DFT results

Compound; Symmetry; System; Method; Remark; Result
TiN (100), bare; -; "reaction MoCl5 → MoCl4* + Cl* at a full inhibitor layer of 1,2,4-triazole (bound by triazole → C2H2N3* + ½ H2; 5.6 per nm²), lateral cell area: 1.78 nm²"; r2SCAN+rVV10; "not checked against measurements; its electronic state is in doubt"; "ETS − E(separated reactants) 0.35 eV; surface reaction barrier starting from the adsorbed state 1.66 eV; ΔETS, inhibited minus uninhibited surface, each at its best site 5.98 eV; reaction energy from the separated reactants to the adsorbed products -1.40 eV"
gas-phase reaction Pd(acac)2 + H2O → Pd(OH)(acac) + Hacac; -; acac: acetylacetonato; ωB97M-V//PBE0-D3(BJ); not checked against measurements; "enthalpy of reaction at 298 K 172.6 kJ mol⁻¹; ΔG_rxn at 298 K and 1 bar 151 kJ mol⁻¹; ΔG_rxn at 500 K and 1 bar 134 kJ mol⁻¹; ΔG_rxn at 700 K and 1 bar 117 kJ mol⁻¹"
N_O in a-InGaZnO4; -; O site, original bond lengths 1.83 Å (Ga), 1.93 Å (Zn), 1.96 Å (Zn); DD-PBE0; "a learned potential made the glass; not checked against measurements, and a related check on crystals missed; a single hole may be bound too weakly; one site in one model"; "(0/−1) thermodynamic transition level below the conduction band edge 1.03 eV; (0/−1) thermodynamic transition level above the valence band edge 2.50 eV"
interstitial H atom at the Ru(0001)/CoSi2(111) coincidence interface with Si termination on the CoSi2 side; -; solute coverage 1 atom per 0.86 nm², 7:13 coincidence cell, 5.2° rotation, Ru strained 2% and 2%; DFT (PBEsol); "the same calculation in r2SCAN missed its lab check; an idealized interface, with no sites tried inside the Ru; the conductor would break within itself first"; change in ideal work of separation per segregant atom, Rice-Wang thermodynamic model, segregant on the CoSi2 fracture surface (negative if embrittling) -0.39 eV
Si3H8* dissociation to SiH3SiH2* and SiH3* on Si-precovered, Si-terminated CoSi2(111) (16.1 added atoms/nm²); -; simulation cell of 1.12 nm² in the surface plane; rev-vdW-DF2; this method missed its lab check on clean surfaces' barriers; "energy barrier for the surface reaction from the adsorbed initial state 0.94 eV; reverse barrier height, Eb,rev, from products at infinite separation on the surface 2.10 eV; transition-state energy relative to the gas-phase reactant 0.45 eV; transition-state energy relative to that on the clean surface, both referenced to the gas phase 0.22 eV"
isolated system of two neutral phosphorus atoms; -; energy: CM frame, scattering: classical, potential: repulsive part, state: lowest found; scalar-relativistic LDA; not checked against measurements; "σMT(E = 100 eV) 2.97 Å²; σMT(E = 300 eV) 1.59 Å²; σMT(E = 1000 eV) 0.723 Å²; σMT(E = 3000 eV) 0.296 Å²"
gaseous CoF; -; name: cobalt monofluoride; ωB97M-V without VV10//ωB97X-D3(BJ); "not checked against measurements; a ground state's spin is unsure; spin-contaminated"; static electronic polarizability (αxx + αyy + αzz)/3 6.28 Å³
α-cristobalite SiO2(101) with 4.9 F per nm²; -; "etch step (*O)SiF3 + HF(g) → *OH + SiF4(g) (HF breaking the last Si-O back bond; once the site has reacted with 2 HF), 1.63 nm² cell"; transition-state theory on HSE06-D3(BJ)//r2SCAN+rVV10 with a CCSD(T) cluster correction; r2SCAN+rVV10 missed its lab check on barriers; "log10 of the elementary-step rate per free surface site in s⁻¹ from the gas at p = 1 Torr and T = 25 °C -16.2; log10 of the elementary-step rate per free surface site in s⁻¹ from the gas at p = 1 Torr and T = 250 °C -8.3; log10 of the elementary-step rate per free surface site in s⁻¹ from the gas at p = 1 Torr and T = 600 °C -4.1; log10(k/s⁻¹) for barrier crossing from the adsorbed state at 25 °C -11.0; log10(k/s⁻¹) for barrier crossing from the adsorbed state at 250 °C -1.2; log10(k/s⁻¹) for barrier crossing from the adsorbed state at 600 °C 4.0"
(100) face of cubic TaN carrying 20.8 adsorbed oxygen atoms per nm², with no adsorbates beforehand; -; lateral cell area of 0.77 nm²; r2SCAN+rVV10; "a rebuilt layer, which a real surface needn't reach; from a provisional projection; r2SCAN+rVV10's magnetism here may be an artefact; the slab may be too thin; the starting surface has a lower form"; "ICOHP_avg(O–Ta) for introduced O bound to 2 Ta (the highest of them more than 0.6 Å above that O) -7.50 eV; mean O–Ta bond index ICOBI for added O located more than 0.6 Å below the topmost of its 2 bonded Ta 0.95"
amorphous InGaZnO_x (In/Ga/Zn molar ratio 5/1/3); -; O atom (neighbours Zn at 1.91 Å (which has 4 O), Zn at 1.99 Å (5 O), In at 2.13 Å (5 O), Zn at 2.35 Å (5 O)), sample 2, generated by quenching, no defect introduced, smeared by 1 eV, energy axis anchored to the peak position measured for ZnO; r2SCAN with a full core hole; "such values missed their lab check; a learned potential made the glass"; "oxygen K-edge photoabsorption onset (defined by σ reaching 0.25 Mb) 531.47 eV; O K-edge XAS centroid (528–548 eV) 538.26 eV; O K-edge absorption peak energy (single peak) 534.4 eV"
HNEt2 adsorbed on fluorinated α-Al2O3(0001), with 15.3 bridging F per nm²; -; coverage 0.73 per nm², intact; ωB97M-V//r2SCAN+rVV10; not checked against measurements; binding energy to the surface (negative if bound) -0.45 eV
Zn-Hf codoped zincblende AlN with 25% and 25% of the cations replaced, respectively; -; fully relaxed, single Al24Zn12Hf12N48 SQS; HSE06 on r2SCAN+rVV10 geometries; not checked against measurements; "valence band offset relative to the wurtzite phase (anion-aligned) -0.15 eV; conduction band minimum relative to that of the wurtzite phase, anion-aligned -0.71 eV"
the gas-phase dissociation Si(SiH3)F3⁻ → Si(SiH3)F2⁻ + F; -; -; ωB97M-V//ωB97X-D3(BJ); "not checked against measurements; the ion is at best metastable"; E_diss at 0 K 4.75 eV
an isolated pair of neutral Lu and Tl atoms; -; lowest electronic state found, relative to the separate atoms; scalar-relativistic LDA; not checked against measurements; "potential energy of interaction with the atoms 0.45 Å apart 7605.3 eV; potential energy of interaction with the atoms 0.5 Å apart 5343.2 eV; potential energy of interaction with the atoms 0.6 Å apart 2715.9 eV; potential energy of interaction with the atoms 0.7 Å apart 1494.1 eV; potential energy of interaction with the atoms 0.8 Å apart 859.7 eV; potential energy of interaction with the atoms 0.9 Å apart 512.1 eV"
reaction Al(CH3CH(CH2)CH3)2* → Al(CH3CH(CH2)CH3)* + CH3CH(CH2)CH3* on RhAl(110); -; -; non-spin-polarized r2SCAN+rVV10//rev-vdW-DF2; "the same calculation in rev-vdW-DF2 missed its lab check; these minima needn't be the lowest"; "forward energy barrier measured from the nearest reactant-side minimum along the reaction path 0.114 eV; reverse Ea from the product-side minimum next to the TS 0.196 eV"
hydroxylated monoclinic ZrO2(-111) facet bearing 4.5 bridging OH groups per square nanometer; -; dimethylbis(methylcyclopentadienyl)hafnium adsorbed, at a gas pressure of 10 Pa, in a 1.33 nm² simulation cell; transition-state theory on r2SCAN+rVV10; not checked against measurements; lg θeq for molecular adsorption at 250 °C, with no reactions considered -4.0
diamond cubic Si; Fd-3m; Be on Si's site, charge -2, atom: Si with 1 Be at 2.21 Å and 3 Si at 2.36 Å, 2.2 Å from the defect; PBEsol ΔSCF on r2SCAN geometries; "such values missed their lab check; one k-point can split like atoms by about 0.3 eV; the frozen core may make Si's shifts 10 to 20% too large"; Si 2p core-electron binding energy shift (ΔCEBE) relative to the pristine lattice -1.13 eV
wurtzite CdS; -; Fe at an interstitial site, using elemental reference phases for the atomic chemical potentials; rev-vdW-DF2 with HSE06 band edges; "a lower state may be missing; not checked against measurements"; "formation energy with the Fermi level at midgap 1.75 eV; most stable charge state with the Fermi level at midgap 2 e"
zinc-blende InP; F-43m; substitutional Sr impurity at the In site; DD-RSH-CAM; "a charge may not be stable; this method missed its lab check on levels"; "ZPL of the conduction-band-to-defect transition (initial charge state 0) 1.09 eV; Franck–Condon shift for electron capture at charge 0 0.34 eV; mean energy of the phonons coupled to electron capture by a center of charge 0 19 meV; lower-bound estimate of the Huang–Rhys parameter S for electron trapping in charge state 0 18.4; classical barrier for nonradiative electron capture in the 0 charge state 0.41 eV; emission peak energy for radiative electron capture in charge state 0 0.75 eV"
the aqueous cleavage of the Si-Si bond of SiH2(OH)-SiH3 (a cluster model of silicon) by HF2⁻; -; 3 further explicit waters, etchant at 1 mol/L, associative path; DLPNO-CCSD(T)/CBS//B3LYP-D4 plus ωB97M-V/SMD solvation; this method missed its lab check; Gibbs energy ΔG of the post-reactive complex relative to the reactants at infinite separation (25 °C) -108.6 kJ mol⁻¹
gas-phase dissociative electron attachment e⁻ + TiCpH2 → TiH2⁻ + Cp; -; -; ωB97M-V//ωB97X-D3(BJ); "not checked against measurements; a ground state's spin is unsure"; 0 K thermochemical limit for the reaction 3.50 eV
SiHCl3(ads) → SiCl3(ads) + H(ads) on Si-terminated tetragonal MoSi2(112); -; -; rev-vdW-DF2; -; "Si–H distance in the transition state, breaking bond 1.60 Å; absolute value of the transition-state imaginary frequency, frozen slab 114 1/cm; transition-state net Bader charge of the adsorbate -0.36 e; zero-point energy correction to the forward activation energy -0.08 eV"
one bromine atom incorporated on the nickel sublattice of NiSi at 5.0 Å below the Ni/Si-terminated (010) face; -; b < a < c setting; r2SCAN+rVV10 on rescaled rev-vdW-DF2 geometries; "the same calculation in rev-vdW-DF2 missed its lab check on pure metals; metastable, as a structure with a displaced host atom lies lower"; energy to replace nickel with bromine, using ferromagnetic solid nickel and gas-phase HBr minus ½ H2 as reservoirs 6.01 eV
Nb adatom on free-standing 1L 1H-WSe2 with one V_W point defect; -; -; rev-vdW-DF2 on r2SCAN+rVV10 geometries; "not checked against measurements; leaving the opening costs more"; barrier to cross the sheet from its most stable binding site 7.83 eV
W(110) (clean surface); -; C atom (bonded to H, N and C) of intact adsorbed pyridine, surface coverage 0.88 nm⁻²; PBEsol ΔSCF on r2SCAN+rVV10 geometries; its lab check passed, but had no case like this; C 1s binding energy (referenced to the Fermi level, calibrated to one measured line) 285.26 eV
aqueous WO2(OH)-OWO2OH + HCl reaction (W–O cleavage, WO3 cluster model); -; 3 more waters included explicitly, 1 mol dm⁻³ etchant with its components already associated, metal first takes up the new ligand; ωB97M-V/SMD//B3LYP-D4; "this method missed its lab check; rough, as its top isn't a saddle; the metal has fewer neighbors than in many solids, so may react far more easily than its film; the metal may hold too few waters; ωB97M-V's barriers on metals are below measured ones; forms with a further bridge, which can be much lower, were left out"; "gas-phase electronic energy component of the Gibbs free energy of activation at 25 °C 0.1 kJ mol⁻¹; continuum solvation contribution to ΔG‡ at 25 °C 67.9 kJ mol⁻¹; zero-point vibrational energy (ZPVE) contribution to the Gibbs energy of activation at 25 °C -8.0 kJ mol⁻¹; thermal enthalpy correction to ΔG‡ (excluding ZPE) at 25 °C -0.3 kJ mol⁻¹; entropy term (-TΔS) of the free energy barrier at 25 °C -2.9 kJ mol⁻¹"
4H-SiC; P63mc; Li on C's site, 4H polytype, quasi-cubic (k) C site, charge +3, Li relaxed off the site, like an interstitial beside a vacancy, no free-carrier scattering, 1e20 defects/cm³, averaged over directions; HSE06 (partly with r2SCAN force constants) + T-matrix and Boltzmann transport; "the same calculation in r2SCAN missed its lab check on dopants that give free carriers; the defect's scattering is probably a little low; from a small supercell, whose images affect the defect strongly"; "phonon thermal conductivity kph at 300 K for a Casimir length of 20 nm 23.9 W m⁻¹ K⁻¹; phonon thermal conductivity kph at 300 K for a Casimir length of 100 nm 47.8 W m⁻¹ K⁻¹; phonon thermal conductivity kph at 300 K for a Casimir length of 1000 nm 79.6 W m⁻¹ K⁻¹"
excess Na atom in non-crystalline WO3; -; q = +1, average of the lowest-energy sites of the cells; r2SCAN meta-GGA; a learned potential made the glass; "net atomic charge of Na from Bader analysis 0.94 e; total magnetic moment 0 Bohr magnetons"
the gas-phase reaction TeH(SH) → Te + H2S; -; -; ωB97M(2)//PBE0-D3(BJ); "not checked against measurements; spin-orbit coupling is treated only roughly"; enthalpy of reaction at 298 K 108.3 kJ mol⁻¹
TiSi2; Fddd; free-standing 1.7 nm thick (001) film, slab of 8 atomic planes, indexed with a shortest and c longest; RPBE on rescaled r2SCAN geometries; -; g(EF), electronic density of states per atom at the Fermi level 0.514 states/(eV atom)
first transition state in the aqueous oxidation of the Ge-Ge bond of GeH2(OH)-GeH3 (a cluster model of germanium) by H2O2; -; "3 further explicit waters, etchant at 1 mol/L, multistep oxidation; at this point: Ge-O forms and 2 H transfers"; B3LYP-D4/C-PCM; -; "Ge(central)–Ge(leaving) bond length 2.445 Å; unsigned wavenumber of the imaginary mode 278 1/cm; d(Ge–O) of the forming bond 2.139 Å; entering group–reaction centre–leaving group angle 92 degrees"
gaseous RhCl3⁺; -; quartet, cation of: rhodium trichloride; ωB97M-V//ωB97X-D3(BJ); a ground state's spin is unsure; change in electronic energy from quartet to doublet -0.04 eV